Simulation summary

Formula & Space group & Case & Theory & Remark & Result \\
\hline
3R-MoS2 & R3m & interstitial Cr, with the pure elements as reservoirs & rev-vdW-DF2 with HSE06 band edges & a lower state may be missing; not checked against measurements & formation energy ΔE_f with the Fermi level at the center of the bandgap 1.45 eV; lowest-formation-energy charge state at midgap 1 e \\
Co self-adatom on Co(0001) with 25 at.% Ge in the outermost layer & - & - & RPBE & the same calculation in r2SCAN+rVV10 missed its lab check on metal adatoms; the added element's arrangement is assumed & adsorption energy referenced to the isolated gas-phase atom (negative if bound) -2.971 eV \\